First-principles data

Crystal	Case	Method	Remark	Result
cyclo[C(CH2CH3)(SiI2)CHCHCHCH]* → cyclo[C(CH2CH3)(SiI)CHCHCHCH]* + I* on δ-Ni2Si(100) with Ni termination, lattice axes ordered b < a < c	-	harmonic transition-state theory on rev-vdW-DF2	this method missed its lab check on barriers	log10 k_fwd (s⁻¹) at 200 °C 10.3; log10 k_fwd (s⁻¹) at 300 °C 10.6; log10 k_fwd (s⁻¹) at 400 °C 10.9; log10 of the backward rate constant in site⁻¹ s⁻¹ at 300 °C and unit coverages 5.0
the reaction cyclo[CH2CH2CH2CHCHCH]* → chd* + H* on Ir(111)	chd: 1,3-cyclohexadiene	harmonic transition-state theory on r²SCAN+rVV10//rev-vdW-DF2	the same calculation in rev-vdW-DF2 missed its lab check on barriers	log10 k_fwd (s⁻¹) at 200 °C 7.6; log10 k_fwd (s⁻¹) at 300 °C 8.6; log10 k_fwd (s⁻¹) at 400 °C 9.2; log10 of the backward rate constant in site⁻¹ s⁻¹ at 300 °C and unit coverages 5.4
*AlH(CH3)Br → *Al(CH3)Br + *H on Al3Ti(110) (Al-terminated)	-	harmonic transition-state theory on RPBE//rev-vdW-DF2	-	log10 k_fwd (s⁻¹) at 200 °C 11.1; log10 k_fwd (s⁻¹) at 300 °C 11.5; log10 k_fwd (s⁻¹) at 400 °C 11.8; log10 of the backward rate constant in site⁻¹ s⁻¹ at 300 °C and unit coverages 11.7; common logarithm of the reaction probability per molecule striking the surface from the gas at 300 °C 0.0
CH3C(CH2)C(C)CH2(a) → CH2C(C)C(CH2)CH2(a) + H(a) on the Ru(10-15) facet	-	harmonic transition-state theory on rev-vdW-DF2	this method missed its lab check on barriers	log10 k_fwd (s⁻¹) at 200 °C 6.2; log10 k_fwd (s⁻¹) at 300 °C 7.3; log10 k_fwd (s⁻¹) at 400 °C 8.1; log10 of the backward rate constant in site⁻¹ s⁻¹ at 300 °C and unit coverages 6.1
CH3NCCH2* → CH3N* + CH2C* on Al/Ni-terminated NiAl(110)	-	harmonic transition-state theory on rev-vdW-DF2	this method missed its lab check on barriers	log10 k_fwd (s⁻¹) at 200 °C 1.3; log10 k_fwd (s⁻¹) at 300 °C 3.4; log10 k_fwd (s⁻¹) at 400 °C 4.9; log10 of the backward rate constant in site⁻¹ s⁻¹ at 300 °C and unit coverages 2.3; common logarithm of the reaction probability per molecule striking the surface from the gas at 300 °C -0.1
reaction Co(Me-amd)* → Co(CH3NC(CH3)NCH2)* + H* on Co/Si-terminated CoSi(100)	Me-amd: N,N'-dimethylacetamidinate	harmonic transition-state theory on r²SCAN+rVV10//rev-vdW-DF2	the same calculation in rev-vdW-DF2 missed its lab check on barriers; the energy of spin polarization is rev-vdW-DF2's; the barrier may be too low, as DFT didn't follow the whole path; the slab's lower magnetic state isn't used	log10 k_fwd (s⁻¹) at 200 °C 10.1; log10 k_fwd (s⁻¹) at 300 °C 10.8; log10 k_fwd (s⁻¹) at 400 °C 11.3
reaction between the adsorbates Ti(N(CH3)2)2Cl2 and AlH3 that leaves Ti(N(CH3)2)2Cl and AlH3Cl bound to the aluminum-terminated (110) face of gamma-TiAl	-	harmonic transition-state theory on RPBE//rev-vdW-DF2	further bonds break past the saddle	log10 of the forward rate coefficient in s⁻¹ per surface site at 200 °C, for unit coverages of the reactants 2.3; log10 of the forward rate coefficient in s⁻¹ per surface site at 300 °C, for unit coverages of the reactants 4.1; log10 of the forward rate coefficient in s⁻¹ per surface site at 400 °C, for unit coverages of the reactants 5.4
reaction cyclo[CH2CH2CH2CHCHCH]* → chd* + H* on Si-terminated Mo5Si3(110)	chd: 1,3-cyclohexadiene	harmonic transition-state theory on RPBE//rev-vdW-DF2	-	log10 k_fwd (s⁻¹) at 200 °C 6.4; log10 k_fwd (s⁻¹) at 300 °C 7.5; log10 k_fwd (s⁻¹) at 400 °C 8.3; log10 of the backward rate constant in site⁻¹ s⁻¹ at 300 °C and unit coverages 4.7
the reaction CH3C(O)O* → CH2C(O)O* + H* on Mo(111)	-	harmonic transition-state theory on rev-vdW-DF2	this method missed its lab check on barriers	log10 k_fwd (s⁻¹) at 200 °C 4.5; log10 k_fwd (s⁻¹) at 300 °C 5.8; log10 k_fwd (s⁻¹) at 400 °C 6.7; log10 of the backward rate constant in site⁻¹ s⁻¹ at 300 °C and unit coverages 2.3
formation of Al(CH3CH(CH2)CH3)* and acac* from Al(CH3CH(CH2)CH3)(acac)* on the Al/Ir-terminated (110) facet of IrAl	acac: acetylacetonate	harmonic transition-state theory on r²SCAN+rVV10//rev-vdW-DF2	the same calculation in rev-vdW-DF2 missed its lab check on barriers; the saddle has no imaginary mode on a rigid slab; the surface itself rearranges	log10 k_fwd (s⁻¹) at 200 °C -3.6; log10 k_fwd (s⁻¹) at 300 °C -0.6; log10 k_fwd (s⁻¹) at 400 °C 1.4; log10 of the backward rate constant in site⁻¹ s⁻¹ at 300 °C and unit coverages 6.2
*CH3NH2 → *CH3NH + *H on Mo3Si(110) (Si-terminated)	-	harmonic transition-state theory on RPBE//rev-vdW-DF2	-	log10 k_fwd (s⁻¹) at 200 °C 0.7; log10 k_fwd (s⁻¹) at 300 °C 2.9; log10 k_fwd (s⁻¹) at 400 °C 4.5; log10 of the backward rate constant in site⁻¹ s⁻¹ at 300 °C and unit coverages 4.6; common logarithm of the reaction probability per molecule striking the surface from the gas at 300 °C -9.4
reaction Al(C2H5)(Cp)* → Al(Cp)* + C2H5* on Al-terminated RuAl(100)	-	harmonic transition-state theory on optB88-vdW//rev-vdW-DF2	the same calculation in rev-vdW-DF2 missed its lab check on barriers	log10 k_fwd (s⁻¹) at 200 °C 7.3; log10 k_fwd (s⁻¹) at 300 °C 8.6; log10 k_fwd (s⁻¹) at 400 °C 9.5; log10 of the backward rate constant in site⁻¹ s⁻¹ at 300 °C and unit coverages 10.0
*CHNH2 → *CNH2 + *H on NbSi2(10-12) (Si-terminated)	-	harmonic transition-state theory on optB88-vdW//rev-vdW-DF2	the same calculation in rev-vdW-DF2 missed its lab check on barriers; the surface itself rearranges	log10 k_fwd (s⁻¹) at 200 °C 5.3; log10 k_fwd (s⁻¹) at 300 °C 6.7; log10 k_fwd (s⁻¹) at 400 °C 7.7; log10 of the backward rate constant in site⁻¹ s⁻¹ at 300 °C and unit coverages 5.7
reaction Rh(C2H4)2(acac)* → Rh(CH3C(O)CHC(CH2)O)(C2H4)2* + H* on Rh(111) precovered with 23.5 B per nm²	1.57 nm² cell, acac: acetylacetonate	harmonic transition-state theory on RPBE//rev-vdW-DF2	an adsorbed state may be short-lived; the layer has a lower arrangement that the search missed; the search may have missed a lower arrangement of the layer; the reactant is unbound in this method, so this means little	log10 k_fwd (s⁻¹) at 200 °C 1.8; log10 k_fwd (s⁻¹) at 300 °C 3.6; log10 k_fwd (s⁻¹) at 400 °C 4.9
dissociation of adsorbed CH2NH into adsorbed CH2 and NH on the Si-terminated TaSi2(10-12) surface	-	harmonic transition-state theory on RPBE//rev-vdW-DF2	the surface itself rearranges	log10 k_fwd (s⁻¹) at 200 °C 3.0; log10 k_fwd (s⁻¹) at 300 °C 4.8; log10 k_fwd (s⁻¹) at 400 °C 6.1; log10 of the backward rate constant in site⁻¹ s⁻¹ at 300 °C and unit coverages -3.5; common logarithm of the reaction probability per molecule striking the surface from the gas at 300 °C -3.4
Ta(NH2)F2* → Ta(NH)F2* + H* on the N-terminated ε-TaN(10-11) surface	-	harmonic transition-state theory on optB88-vdW//rev-vdW-DF2	the same calculation in rev-vdW-DF2 missed its lab check on barriers	log10 k_fwd (s⁻¹) at 200 °C 2.4; log10 k_fwd (s⁻¹) at 300 °C 4.2; log10 k_fwd (s⁻¹) at 400 °C 5.5; log10 of the backward rate constant in site⁻¹ s⁻¹ at 300 °C and unit coverages -6.8
loss of one H atom from adsorbed CH3CH2CH2CH2 to the Al/Rh-terminated RhAl(110) surface, leaving CH3CH2CH2CH* and H*	-	harmonic transition-state theory on optB88-vdW//rev-vdW-DF2	the same calculation in rev-vdW-DF2 missed its lab check on barriers	log10 k_fwd (s⁻¹) at 200 °C 5.6; log10 k_fwd (s⁻¹) at 300 °C 6.9; log10 k_fwd (s⁻¹) at 400 °C 7.9; log10 of the backward rate constant in site⁻¹ s⁻¹ at 300 °C and unit coverages 8.9
dissociation step CHNH2(a) → NH2(a) + CH(a) on the Si-terminated C49-TiSi2(021) slab (bulk cell with a < c < b)	-	harmonic transition-state theory on r²SCAN+rVV10//rev-vdW-DF2	the same calculation in rev-vdW-DF2 missed its lab check on barriers	log10 k_fwd (s⁻¹) at 200 °C 1.6; log10 k_fwd (s⁻¹) at 300 °C 3.7; log10 k_fwd (s⁻¹) at 400 °C 5.1; log10 of the backward rate constant in site⁻¹ s⁻¹ at 300 °C and unit coverages -13.3
*BBB → *B2 + *B on Al3Ta(110) (Al-terminated)	-	harmonic transition-state theory on rev-vdW-DF2	this method missed its lab check on barriers	log10 k_fwd (s⁻¹) at 200 °C -4.5; log10 k_fwd (s⁻¹) at 300 °C -1.4; log10 k_fwd (s⁻¹) at 400 °C 0.8; log10 of the backward rate constant in site⁻¹ s⁻¹ at 300 °C and unit coverages 7.1
the reaction Mo(NH)Cl2* → Mo(HCl)NCl* on Mo/N-terminated β-Mo2N(001)	-	harmonic transition-state theory on optB88-vdW//rev-vdW-DF2	the same calculation in rev-vdW-DF2 missed its lab check on barriers; only an estimate, as no saddle converged	log10 k_fwd (s⁻¹) at 200 °C -8.0; log10 k_fwd (s⁻¹) at 300 °C -4.3; log10 k_fwd (s⁻¹) at 400 °C -1.7; common logarithm of the rate constant of the back reaction in s⁻¹ at 300 °C 10.1
dissociation step CH2OH(a) → CH2(a) + OH(a) on the Si-terminated (10-11) slab of hexagonal MoSi2	-	harmonic transition-state theory on optB88-vdW//rev-vdW-DF2	the same calculation in rev-vdW-DF2 missed its lab check on barriers; the surface itself rearranges	log10 k_fwd (s⁻¹) at 200 °C 6.3; log10 k_fwd (s⁻¹) at 300 °C 7.6; log10 k_fwd (s⁻¹) at 400 °C 8.5
reaction WBr5* + SiCl3* → WBr4* + SiBrCl3* on the Si-terminated tetragonal WSi2(112) surface	-	harmonic transition-state theory on r²SCAN+rVV10//rev-vdW-DF2	the same calculation in rev-vdW-DF2 missed its lab check on barriers; further bonds break past the saddle	log10 of the forward rate coefficient in s⁻¹ per surface site at 200 °C, for unit coverages of the reactants -2.2; log10 of the forward rate coefficient in s⁻¹ per surface site at 300 °C, for unit coverages of the reactants 0.3; log10 of the forward rate coefficient in s⁻¹ per surface site at 400 °C, for unit coverages of the reactants 2.0
elementary step *Ti(NH2)F3 → *Ti(HF)(NH)F2 on the N/Ti-terminated (100) surface of TiN	-	harmonic transition-state theory on r²SCAN+rVV10//rev-vdW-DF2	the same calculation in rev-vdW-DF2 missed its lab check on barriers	log10 k_fwd (s⁻¹) at 200 °C -16.6; log10 k_fwd (s⁻¹) at 300 °C -11.1; log10 k_fwd (s⁻¹) at 400 °C -7.2; common logarithm of the rate constant of the back reaction in s⁻¹ at 300 °C 10.5
the reaction cyclo[CH2CH2CH2CH2CH]* → cyclo[CH2CH2CH2CHCH]* + H* on Si-terminated ZrSi2(021) (axes c < a < b)	-	harmonic transition-state theory on r²SCAN+rVV10//rev-vdW-DF2	the same calculation in rev-vdW-DF2 missed its lab check on barriers	log10 k_fwd (s⁻¹) at 200 °C -2.0; log10 k_fwd (s⁻¹) at 300 °C 0.5; log10 k_fwd (s⁻¹) at 400 °C 2.3; log10 of the backward rate constant in site⁻¹ s⁻¹ at 300 °C and unit coverages 0.4
BN(C(CH3)(NCH3))(CH3)_ad → Me-amd_ad + B_ad at the copper (111) surface	Me-amd: N,N'-dimethylacetamidinate	harmonic transition-state theory on r²SCAN+rVV10//rev-vdW-DF2	the same calculation in rev-vdW-DF2 missed its lab check on barriers	log10 k_fwd (s⁻¹) at 200 °C -8.4; log10 k_fwd (s⁻¹) at 300 °C -4.8; log10 k_fwd (s⁻¹) at 400 °C -2.2; log10 of the backward rate constant in site⁻¹ s⁻¹ at 300 °C and unit coverages 9.9
loss of one H atom from adsorbed Ni(CH2CHCH2) to the Ni/Si-terminated NiSi(111) surface, leaving Ni(CH2CHCH)* and H*	-	harmonic transition-state theory on rev-vdW-DF2	this method missed its lab check on barriers; the barrier may be too low, as DFT didn't follow the whole path	log10 k_fwd (s⁻¹) at 200 °C 1.3; log10 k_fwd (s⁻¹) at 300 °C 3.3; log10 k_fwd (s⁻¹) at 400 °C 4.8; log10 of the backward rate constant in site⁻¹ s⁻¹ at 300 °C and unit coverages 1.6
the reaction cyclo[C(CH2CH3)CH2CH2CHCH]* → EtCpH* + H* on Al/Co-terminated CoAl(110)	EtCpH: 1-ethylcyclopentadiene	harmonic transition-state theory on rev-vdW-DF2	this method missed its lab check on barriers	log10 k_fwd (s⁻¹) at 200 °C 8.9; log10 k_fwd (s⁻¹) at 300 °C 9.5; log10 k_fwd (s⁻¹) at 400 °C 10.0; log10 of the backward rate constant in site⁻¹ s⁻¹ at 300 °C and unit coverages 2.8
reaction Ni(CH2CHCH2)(Cp)* → Ni(CH2CHCH2)* + (Cp)* on Si-terminated NiSi2(111)	-	harmonic transition-state theory on optB88-vdW//rev-vdW-DF2	the same calculation in rev-vdW-DF2 missed its lab check on barriers; DFT didn't follow the whole path	log10 k_fwd (s⁻¹) at 200 °C 9.0; log10 k_fwd (s⁻¹) at 300 °C 9.7; log10 k_fwd (s⁻¹) at 400 °C 10.2; log10 of the backward rate constant in site⁻¹ s⁻¹ at 300 °C and unit coverages -1.3; common logarithm of the reaction probability per molecule striking the surface from the gas at 300 °C 0.0
the reaction SiBrN(CH3)2* → SiN(CH3)2* + Br* on Si-terminated TiSi(210) (axes b < c < a)	-	harmonic transition-state theory on optB88-vdW//rev-vdW-DF2	the same calculation in rev-vdW-DF2 missed its lab check on barriers	log10 k_fwd (s⁻¹) at 200 °C 12.5; log10 k_fwd (s⁻¹) at 300 °C 12.6; log10 k_fwd (s⁻¹) at 400 °C 12.6; log10 of the backward rate constant in site⁻¹ s⁻¹ at 300 °C and unit coverages 11.6
CH2NH* → CHNH* + H* on the Al-terminated θ-CuAl2(001) surface	-	harmonic transition-state theory on optB88-vdW//rev-vdW-DF2	the same calculation in rev-vdW-DF2 missed its lab check on barriers	log10 k_fwd (s⁻¹) at 200 °C 0.0; log10 k_fwd (s⁻¹) at 300 °C 2.4; log10 k_fwd (s⁻¹) at 400 °C 4.0; log10 of the backward rate constant in site⁻¹ s⁻¹ at 300 °C and unit coverages 7.3; common logarithm of the reaction probability per molecule striking the surface from the gas at 300 °C 0.0
cleavage of one H atom from adsorbed CH3CH2CH to form CH3CH2C* and H* on the Sc/Si termination of ScSi(010) (axes chosen so that c < a < b)	-	harmonic transition-state theory on optB88-vdW//rev-vdW-DF2	the same calculation in rev-vdW-DF2 missed its lab check on barriers; the program warned about an electronic state	log10 k_fwd (s⁻¹) at 200 °C 5.3; log10 k_fwd (s⁻¹) at 300 °C 6.7; log10 k_fwd (s⁻¹) at 400 °C 7.7; log10 of the backward rate constant in site⁻¹ s⁻¹ at 300 °C and unit coverages 4.0
reaction CH3CCH* → CH3CC* + H* on Ru/Si-terminated CsCl-type RuSi(110)	-	harmonic transition-state theory on RPBE//rev-vdW-DF2	-	log10 k_fwd (s⁻¹) at 200 °C 5.0; log10 k_fwd (s⁻¹) at 300 °C 6.5; log10 k_fwd (s⁻¹) at 400 °C 7.6; log10 of the backward rate constant in site⁻¹ s⁻¹ at 300 °C and unit coverages 7.4; common logarithm of the reaction probability per molecule striking the surface from the gas at 300 °C -4.2